Simulation summary

tetragonal PdCa₂H₄ (I4/mmm) by HSEsol => calculated least direct gap 1.21 eV, calculated band gap with spin-orbit coupling 0.60 eV, density 3.74 g/cm³, energy above competing phases 19 meV/atom
monoclinic PbSe₃ (P2₁/m) by HSE06 => calculated least direct gap 1.08 eV
tetragonal BeCu₂SiTe₄ (I4̄2m) by HSE06 => calculated least direct gap 1.06 eV, calculated band gap with spin-orbit coupling 0.60 eV
tetragonal In₃CuP₂Te₂ (P4̄m2) by HSE06 => calculated least direct gap 0.79 eV, density 5.38 g/cm³, energy above competing phases 14 meV/atom
Ag2FeSnSe4 (I-42m) by HSE06 => calculated least direct gap 1.14 eV
LiSbTeO6 (P-31c) by HSE06 => calculated least direct gap 4.55 eV
monoclinic Nb₂LiO₅ (C2/m) by HSE06 => calculated least direct gap 1.08 eV, calculated band gap with spin-orbit coupling 0.96 eV, density 4.86 g/cm³, energy above competing phases 76 meV/atom
tetragonal SnBe₂SiAs₄ (I4̄) by HSE06 => calculated least direct gap 1.69 eV
rhombohedral InBi₃Te₆ (R3m) by HSE06 => calculated least direct gap 0.95 eV, calculated band gap with spin-orbit coupling 0.00 eV
monoclinic IrSb₂ (P2₁/c) by HSE06 => calculated least direct gap 1.16 eV, density 11.00 g/cm³, energy above competing phases -98 meV/atom; vs experiment: density 10.98 g/cm³ (300 K)
triclinic ErNaP₂S₆ (P1̄) by HSE06 (remark: 4f levels left out) => calculated least direct gap 3.62 eV
dolomite-type BaTiB₂O₆ by r2SCANh => calculated least direct gap 3.91 eV, calculated band gap with spin-orbit coupling 3.89 eV, density 4.20 g/cm³, energy above competing phases -6 meV/atom
malayaite (SnCaSiO₅) by HSE06 => calculated least direct gap 5.43 eV
hexagonal LaSiO₃F (P6̄2c) by HSE06 => calculated least direct gap 7.44 eV
ZnAlBS4 (I-4) by HSE06 => calculated least direct gap 4.14 eV, density 2.91 g/cm³, energy above competing phases 31 meV/atom
orthorhombic Al₂EuS₄ (Cccm) by HSE06 => calculated least direct gap 3.23 eV